Simulation summary

An O atom (neighbours Zn at 2.04 Å (which has 5 O), In at 2.06 Å (5 O), Zn at 2.15 Å (5 O), In at 2.21 Å (5 O); 2.55 Å from the defect) at interstitial H (charge -1; as H on metal; nearest metals In at 1.8 Å, Zn at 1.9 Å, In at 2.5 Å, In at 2.8 Å and Zn at 2.8 Å) in In-Zn-O in the amorphous phase (In:Zn at. ratio 1:1) was studied in LAK ΔSCF on r2SCAN geometries (remark: not checked against measurements; a learned potential made the glass; usually not the lowest form at this charge; without the cell's charged background, about 0.2 eV higher per unit of positive charge), where its EB(O 1s) − ⟨EB(O 1s, defect-free film)⟩ equals -1.13 eV.

the gas-phase dissociation HfCpH3⁺ (rearranged) → HfCpH2⁺ + H was studied in ωB97M-V//ωB97X-D3(BJ) (remark: not checked against measurements), where its energy change on dissociation at 0 K equals 1.72 eV.

the 2-electron reduction of aqueous [Sn(OH)5(H2O)]⁻ to [Sn(OH)3]⁻ with uptake of 2 H⁺ and loss of 3 H2O was studied in ωB97M-V/SMD//B3LYP-D4 with 12 explicit outer waters plus a DLPNO-CCSD(T) correction found without them (remark: the method's mean absolute error on like measurements is 0.09 V), where its standard redox potential (vs. SHE) equals 0.02 V.

Within rev-vdW-DF2, Ag in place of one Mo atom in the top plane of the Mo(110) surface is found to have a height h of Ag above the top atoms of the bare surface of 0.36 Å, an off-site displacement of Ag of 0.36 Å, an Ag–Mo nearest-neighbour distance of 2.87 Å, a net Bader charge of Ag of -0.50 e and a maximum host-atom displacement of 0.13 Å.

Within PBEsol, layered hexagonal GaN doped with 8.33 cat% Gd, held flat (in-plane cell vectors of the wurtzite phase's (0001) plane scaled by +1% biaxial strain, one special quasi-random Ga44Gd4N48 cell) (remark: not checked against measurements) is found to have an a of 3.272 Å and a c of 5.016 Å.

A free-standing (10-10) slab, 0.47 nm thick, of elemental ruthenium (Ru) in P63/mmc (film of 4 atomic layers, two Ru-terminated surfaces cut 0.78 Å above the underlying layer, conduction along [1-210] at 300 K, site-projected using atomic spheres) was studied in r2SCAN, where its G_layer/G_total (ballistic, layer 1 from the top) equals 24.5 % and its G_layer/G_total (ballistic, layer 2 from the top) equals 25.5 %.

Within rev-vdW-DF2, CH3NCH2 adsorbed on Al-terminated γ-TiAl(110) is found to have a longest carbon-nitrogen bond length in the adsorbate of 1.47 Å.

Within PBEsol on HSE06 geometries, Y_i in elemental silicon (Si) (charge +2, spin 1/2, about C3v symmetry, nucleus: Si with 4 Si at 2.34 to 2.36 Å, 4.58 Å from the atom with the most spin, mean of 3 alike) (remark: rough, as it's sensitive to the k-mesh; the isotropic part lacks core polarization) is found to have a Si-29 contact hyperfine constant of -11.8 MHz and an anisotropic HF interaction constant b for ²⁹Si (defined by A∥ = a + 2b) of -0.16 MHz.